V<sub>3</sub>PN (Cmcm), r2SCAN structure, axes a < c < b; r2SCAN + Boltzmann transport with a constant mean free path (remark: this method missed its lab check); ordinary low-field Hall coefficient R<sub>H</sub> for B ∥ a at 295 K (negative for electrons) -0.276 ×10⁻¹⁰ m³/C; 295 K ordinary Hall coeff. (low field, B along b, − for electrons, + for holes) -1.75 ×10⁻¹⁰ m³/C; low-field ordinary R<sub>H</sub> (295 K, H ∥ c) -2.92 ×10⁻¹⁰ m³/C; direction-averaged ordinary low-field Hall coefficient R<sub>H</sub> at 295 K (negative for electrons) -1.65 ×10⁻¹⁰ m³/C
pristine Mo(110), reaction Ru(tmm)(CO)3 → Ru(tmm)(CO)2* + CO* (Ru(tmm)(CO)3 = tricarbonyl(trimethylenemethane)ruthenium) at a full inhibitor layer of butanal (bound by butanal → C4H7O* + ½ H2; 5.9 per nm²), less one molecule per cell,, 1.54 nm² cell; rev-vdW-DF2//r2SCAN+rVV10 (remark: not checked against measurements; from a constrained structure, not a true saddle; the inhibitors move aside, over an unknown barrier; the top may be a constrained point on the way into the layer); TS energy relative to separated reactants 2.10 eV; increase in TS energy caused by the inhibitor, relative to the uninhibited surface, each at its best site 6.86 eV
Pca2₁ ZrO<sub>2</sub> with Sc on 6.25% and Ta on 6.25% of the cation sites, stress-free, one quasi-random Zr28Sc2Ta2O64 cell; r2SCAN+rVV10; V per cation 33.61 Å³; average polar anion displacement relative to the fluorite structure 0.286 angstrom
P42/nmc Hf<sub>0.5</sub>Zr<sub>0.5</sub>O<sub>2</sub> containing 6.25 cation% Al, 6.25 cation% Ga and compensating vacancies on 3.12% of O sites, stress-free, one quasi-random Hf14Zr14Al2Ga2O62 cell; r2SCAN+rVV10 (remark: the tetragonal cell is distorted, and is tetragonal only on average); effective coordination number (ECN) of Ga 4.0; mean bond length at Ga sites 1.851 angstrom; effective coordination number (ECN) of O 3.1; mean bond length at O sites 2.089 angstrom
LaAuSb<sub>2</sub> (P4/nmm), r2SCAN structure; DFT-r2SCAN (remark: without dispersion, so weakly bound layers or chains may lie too far apart); (ρ₀λ)_a, constant mean free path 17.9 ×10⁻¹⁶ Ω m²; c-axis ρ₀λ figure of merit in the constant-mean-free-path approximation 194 ×10⁻¹⁶ Ω m²; ρ·λ (constant-MFP model, with ρ taken as 3/Tr σ) 25.7 ×10⁻¹⁶ Ω m²
amorphous In-Ga-Zn oxide (In:Ga:Zn = 4:2:3), Ga atom (neighbours O at 1.81, 1.83, 1.84 and 1.87 Å; nearest metal Zn at 3.08 Å), defect-free, quenched sample 3; HSE06 ΔSCF on r2SCAN geometries (remark: not checked against measurements; a learned potential made the glass); XPS chemical shift ΔE<sub>b</sub> of the Ga 2p level relative to its mean in the defect-free film -0.20 eV
amorphous gallium zinc oxide with an atomic Ga:Zn ratio of 5:1, Ga atom (neighbours O at 1.89, 1.93, 2.04 and 2.17 Å; H at 1.97 Å; nearest metal Ga at 2.72 Å; 1.76 Å from the defect) with the most spin in its sphere at an O vacancy holding one H (charge 0; as H on metal; the missing O was bonded to 2 Ga and 1 Zn; nearest metals Ga at 1.8 Å, Zn at 2.0 Å, Ga at 2.2 Å, Ga at 2.6 Å and Ga at 2.8 Å); HSE06 on r2SCAN geometries (remark: a learned potential made the glass; this form is never the stable one in HSE06); N<sub>s</sub>↑ − N<sub>s</sub>↓ in the atom's PAW sphere 0.104 electrons; p contribution to the atom's net spin in its projector augmented-wave (PAW) sphere 0.062 electrons; n<sub>d</sub>↑ − n<sub>d</sub>↓ in the atom's PAW sphere 0.011 electrons
gas-phase reaction Ca(acac)2 → Ca(acac) + acac, acac: acetylacetonato; CCSD(T)//PBE0-D3(BJ) (remark: not checked against measurements); enthalpy of bond dissociation at 298 K 515.2 kJ/mol
C vacancy near the SiO<sub>2</sub>-covered polar faces of 4H-SiC, 6.4 Å into the 4H-SiC from interface 1, the Si face, (0001), of 4H-SiC against SiO2, at a site bonded to 4 Si; DFT-HSE06 (remark: one site in one model); total spin moment in charge state +2 0.00 μB; nearest Si–Si spacing across the vacancy for q = +2 3.22 angstrom
Al (Fm-3m), substitutional Te solute on the Al site at a coherent (111) twin boundary; RPBE on rescaled r2SCAN geometries (VASP) (remark: not checked against measurements); segregation energy at the site closest to the fault plane (negative = bound) -0.123 eV
Ruddlesden-Popper Ba2ZrO4, (001) film at +2% biaxial strain, space group P42/ncm, the ideal Ruddlesden-Popper cell's axes a ≤ b; PBEsol on r2SCAN+rVV10 geometries (remark: this method missed its lab check); aa component of the electronic dielectric tensor 4.47; bb component of the electronic dielectric tensor 4.47; ε^∞_cc 4.65
gaseous Mg(NMe2)(OH), name: (dimethylamido)(hydroxo)magnesium; binary-encounter-Bethe (BEB) theory on Hartree-Fock orbitals with an ωB97M-V threshold (remark: not checked against measurements); σ<sub>ion</sub> (total, electron impact, 50 eV) 11.9 Å²; σ<sub>ion</sub> (total, electron impact, 70 eV) 12.6 Å²; σ<sub>ion</sub> (total, electron impact, 100 eV) 12.2 Å²; σ<sub>ion</sub> (total, electron impact, 200 eV) 9.74 Å²; σ<sub>ion</sub> (total, electron impact, 500 eV) 5.73 Å²; σ<sub>ion</sub> (total, electron impact, 1000 eV) 3.47 Å²
benzaldehyde adsorbed on bare W(110), coverage 0.88 per nm², intact; r2SCAN+rVV10 (remark: this method missed its lab check); binding energy to the surface (negative if bound) -4.87 eV
the aqueous equilibrium [VO(OH)3] + C6H6O2 ⇌ [VO(C6H5O2)(OH)2] + H2O, ligand, in any protonation state: catecholate; r2SCAN-D4/SMD//B3LYP-D4 with 12 explicit outer waters (remark: not checked against measurements, and ωB97M-V/SMD's mean absolute error on binding constants is 1.8 log units); log_10 K (25 °C) 0.3
Mn at the Mo(110)/TaN(0001) coincidence interface with Ta-terminated WC-type TaN, substituting on the most open Mo site, one solute atom per 1.05 nm², matched at 15:14 surface cells, rotated by 0.4°, TaN strained by 1.4% and -0.7%; DFT-r2SCAN (remark: not checked against measurements; an idealized interface, with no sites tried inside the TaN); segregation energy from substitutional solution in bulk molybdenum (negative when the solute is bound) 0.04 eV
Si0.5Ge0.5(100)-(2×1), with one H on each dimer atom, after adsorbing 1.6 HCl per nm², reaction HCl(g) → HCl(surface, split or whole), 1.23 nm² cell; (RPA+rSE)@PBEsol//r2SCAN+rVV10 (remark: r2SCAN+rVV10 missed its lab check on metals; a rebuilt layer, which a real surface needn't reach; one random arrangement of the alloy); integral reaction energy at this coverage, averaged from zero coverage -1.01 eV